Relaxed structures from a DFT study of Al on Ti's site next to interstitial H in SrTiO3 (I4/mcm)

They can include metastable forms, forms that only their symmetry keeps from distorting, and reference structures, such as a clean host or a free molecule. Many lattices were held, and may come from another functional. Learned potentials proposed many of the starting structures, and made any amorphous part.

A supercell with the defect (1 Al, 1 H, 42 O, 14 Sr and 13 Ti atoms), relaxed in r2SCAN:
71
Lattice="2.7589 8.2767 3.9129 -8.2767 2.7589 3.9128 0.0001 -5.5178 7.8257" pbc="T T T"
O 0.091 -0.086 1.928
Sr 0.006 2.742 2.016
O -1.399 1.367 3.751
O -1.377 -1.412 3.874
O -4.14 1.401 3.883
O -1.354 4.124 3.905
O 1.362 6.923 3.885
Ti -0.071 -0.058 3.966
Ti -8.253 2.71 3.971
Ti -2.785 2.771 4.001
O -4.118 4.155 4.04
O 1.402 4.162 4.013
Ti -0.04 5.535 3.991
O -5.617 0.134 5.837
O -0.082 0.103 5.835
O -5.593 5.635 5.84
Sr -0.005 -2.749 5.901
Sr -2.722 0.133 5.929
O -2.666 2.675 5.852
Sr -5.532 2.751 5.929
Sr -0.004 2.758 5.907
Sr -2.784 5.524 5.921
O -0.085 5.616 5.868
O -2.658 8.168 5.854
Sr -0.007 8.254 5.925
O -4.121 -1.421 7.506
O -4.146 4.128 7.685
O 1.343 4.148 7.685
Al 0.005 5.507 7.733
O -4.16 9.655 7.661
O -1.393 -1.363 7.788
O -4.112 1.358 7.816
O 1.394 1.369 7.823
O -6.906 4.16 7.781
O -1.377 4.172 7.777
O -4.11 6.884 7.83
O -1.38 -4.098 7.93
Ti -5.486 0.004 7.868
Ti -0.012 0 7.897
O -6.875 1.385 7.936
O -1.354 1.397 7.923
Ti -2.72 2.846 7.899
Ti -5.579 5.507 7.879
Ti -2.712 8.2 7.907
Ti -2.745 -2.781 7.987
O -1.331 6.889 7.978
O -5.384 -0.147 9.735
O 0.099 5.411 9.662
Sr -5.559 -2.773 9.835
O -2.868 -2.608 9.775
O 0.094 -0.107 9.756
Sr -2.761 0.054 9.83
Sr -5.543 2.762 9.81
Sr -0.021 2.769 9.834
O -2.819 2.866 9.766
O -5.46 5.421 9.761
Sr -2.916 5.488 9.837
H -0.579 6.079 9.839
Sr -5.51 8.271 9.814
O -6.895 1.366 11.551
O -1.379 1.362 11.585
O -6.882 -1.378 11.726
O -4.139 1.393 11.698
O -1.353 4.134 11.745
O -4.152 6.904 11.694
Ti -5.541 0.004 11.794
Ti -2.797 2.784 11.818
Ti -5.596 5.581 11.804
O -4.122 4.147 11.85
Sr -5.527 2.765 13.743
O -5.608 5.639 13.675

A supercell with the defect (1 Al, 1 H, 42 O, 14 Sr and 13 Ti atoms), relaxed in HSE06:
71
Lattice="2.7589 8.2767 3.9129 -8.2767 2.7589 3.9128 0.0001 -5.5178 7.8257" pbc="T T T"
O 0.087 -0.071 1.922
Sr -0.004 2.738 2.021
O -1.393 1.36 3.767
O -1.363 -1.41 3.867
O -4.135 1.411 3.877
O -1.337 4.123 3.908
O 1.367 6.933 3.885
Ti -0.085 -0.053 3.972
Ti -2.809 2.769 4.006
O -4.104 4.158 4.032
O 1.416 4.163 3.996
Ti -0.058 5.525 3.993
O -5.606 0.123 5.827
O -0.063 0.088 5.827
O -2.671 2.678 5.844
O -5.575 5.63 5.835
O -2.667 8.18 5.846
Sr -0.009 -2.749 5.912
Sr -2.731 0.137 5.943
Sr -5.541 2.745 5.94
Sr -0.015 2.754 5.914
Sr -2.791 5.524 5.929
O -0.066 5.605 5.86
Sr -0.015 8.249 5.93
O -4.115 -1.426 7.517
O -4.14 4.126 7.699
O 1.346 4.139 7.693
Al 0.002 5.502 7.728
O -4.165 9.663 7.669
O -1.381 -1.36 7.789
O -4.11 1.358 7.811
O 1.404 1.371 7.819
O -6.9 4.169 7.776
O -1.382 4.163 7.766
O -4.103 6.89 7.827
O -1.372 -4.087 7.915
Ti -5.5 0.005 7.878
Ti -0.025 -0.002 7.905
O -6.864 1.386 7.919
O -1.345 1.393 7.904
Ti -2.73 2.849 7.902
Ti -5.592 5.507 7.887
Ti -2.724 8.192 7.911
Ti -5.508 10.977 7.89
Ti -2.753 -2.788 7.994
O -1.335 6.9 7.955
O -5.384 -0.135 9.727
O 0.091 -0.093 9.749
O 0.092 5.419 9.657
Sr -5.571 -2.771 9.838
O -2.848 -2.611 9.772
Sr -2.771 0.056 9.833
Sr -5.55 2.759 9.816
Sr -0.03 2.768 9.841
O -2.797 2.858 9.758
O -5.465 5.432 9.753
Sr -2.922 5.488 9.849
H -0.583 6.084 9.837
Sr -5.513 8.269 9.821
O -6.883 1.367 11.567
O -1.371 1.354 11.597
O -6.868 -1.373 11.723
O -4.128 1.395 11.693
O -4.148 6.907 11.695
Ti -5.556 0.002 11.806
Ti -2.812 2.779 11.824
O -4.112 4.143 11.829
O -1.341 4.13 11.752
Ti -5.61 5.577 11.809
O -5.597 5.634 13.665
Sr -5.536 2.765 13.75

A supercell with the defect (1 Al, 1 H, 42 O, 14 Sr and 13 Ti atoms), relaxed in PBEsol:
71
Lattice="2.7589 8.2767 3.9129 -8.2767 2.7589 3.9128 0.0001 -5.5178 7.8257" pbc="T T T"
O 0.12 -0.112 1.926
Sr 0.004 2.741 2.026
O -1.4 1.362 3.711
O -1.369 -1.411 3.871
O -4.145 1.408 3.87
O -1.347 4.12 3.9
O 1.359 6.929 3.876
Ti -0.075 -0.051 3.971
Ti -8.254 2.704 3.978
Ti -2.792 2.773 4.006
O 1.407 4.166 4.04
Ti -0.048 5.536 3.993
O -4.111 4.16 4.072
O -0.095 0.13 5.832
O -5.636 0.163 5.833
O -2.641 2.651 5.847
O -5.612 5.664 5.836
Sr -0.01 -2.748 5.91
Sr -2.726 0.133 5.936
Sr -5.534 2.75 5.939
Sr -0.009 2.758 5.916
Sr -2.793 5.523 5.93
O -0.106 5.643 5.862
O -2.641 8.142 5.851
Sr -0.012 8.255 5.931
O -4.111 -1.43 7.445
O -4.149 4.125 7.646
O 1.346 4.146 7.647
O -4.164 9.651 7.624
Al 0 5.51 7.738
O -1.388 -1.362 7.783
O -4.103 1.354 7.812
O 1.402 1.368 7.823
O -6.909 4.163 7.77
O -1.384 4.172 7.766
O -4.108 6.88 7.831
Ti -5.492 0 7.872
Ti -0.018 -0.004 7.903
O -1.347 1.397 7.948
Ti -2.729 2.845 7.903
Ti -5.583 5.508 7.888
Ti -2.715 8.201 7.913
O -1.374 -4.095 7.965
Ti -2.747 -2.786 7.996
O -6.866 1.384 7.964
O -1.33 6.9 7.999
O -5.354 -0.179 9.727
O 0.115 5.39 9.663
Sr -5.565 -2.776 9.844
O -2.892 -2.574 9.775
O 0.123 -0.131 9.753
Sr -2.768 0.058 9.835
Sr -5.548 2.762 9.816
Sr -0.027 2.769 9.842
O -2.837 2.89 9.764
O -5.44 5.395 9.757
Sr -2.918 5.488 9.841
Sr -5.508 8.269 9.823
H -0.569 6.069 9.891
O -6.893 1.364 11.507
O -1.38 1.36 11.543
O -6.876 -1.38 11.722
O -4.14 1.396 11.685
O -4.145 6.905 11.678
Ti -5.549 0.006 11.799
Ti -2.803 2.781 11.824
O -1.346 4.127 11.752
Ti -5.601 5.577 11.811
O -4.117 4.152 11.875
O -5.623 5.669 13.673
Sr -5.533 2.764 13.751

A supercell with the defect (1 Al, 1 H, 42 O, 14 Sr and 13 Ti atoms), relaxed in RPBE:
71
Lattice="2.7589 8.2767 3.9129 -8.2767 2.7589 3.9128 0.0001 -5.5178 7.8257" pbc="T T T"
O 0.123 -0.119 1.93
Sr 0.007 2.742 2.013
O -1.401 1.366 3.704
O -1.38 -1.414 3.876
O -4.144 1.402 3.881
O -1.355 4.123 3.899
O 1.358 6.924 3.883
Ti -0.07 -0.056 3.969
Ti -8.249 2.707 3.972
Ti -2.783 2.77 4.004
Ti -0.043 5.539 3.991
O -4.12 4.155 4.087
O 1.402 4.164 4.058
O -0.109 0.134 5.837
O -5.649 0.163 5.838
O -5.628 5.667 5.841
Sr -0.001 -2.746 5.898
Sr -2.724 0.124 5.924
O -2.631 2.649 5.854
Sr -5.53 2.753 5.926
Sr -0.002 2.758 5.903
Sr -2.786 5.524 5.918
O -0.121 5.647 5.869
O -2.627 8.137 5.856
Sr -0.004 8.258 5.919
O -4.121 -1.423 7.462
O -4.15 4.126 7.638
O 1.341 4.15 7.639
O -4.161 9.65 7.618
Al 0.004 5.509 7.734
O -1.396 -1.362 7.787
O -4.109 1.358 7.813
O 1.396 1.367 7.825
O -6.912 4.159 7.779
O -1.379 4.179 7.783
O -4.111 6.88 7.828
Ti -5.482 0.001 7.871
Ti -0.01 -0.001 7.9
Ti -2.722 2.848 7.901
Ti -5.579 5.507 7.882
Ti -2.71 8.201 7.911
O -1.38 -4.099 7.979
Ti -2.744 -2.778 7.993
O -6.873 1.384 7.979
O -1.352 1.399 7.967
O -1.328 6.889 8.025
O -5.353 -0.178 9.735
O 0.128 5.383 9.667
Sr -5.558 -2.773 9.832
O -2.906 -2.572 9.778
O 0.126 -0.139 9.758
Sr -2.759 0.056 9.824
Sr -5.54 2.762 9.806
Sr -0.022 2.767 9.831
O -2.856 2.893 9.768
O -5.434 5.388 9.762
Sr -2.908 5.492 9.831
H -0.556 6.057 9.847
Sr -5.509 8.271 9.813
O -6.897 1.365 11.505
O -1.381 1.364 11.538
O -6.884 -1.379 11.723
O -4.142 1.392 11.697
O -1.355 4.133 11.743
O -4.15 6.904 11.692
Ti -5.542 0.008 11.795
Ti -2.796 2.786 11.822
Ti -5.597 5.584 11.805
O -4.124 4.15 11.895
Sr -5.527 2.766 13.74
O -5.642 5.673 13.678
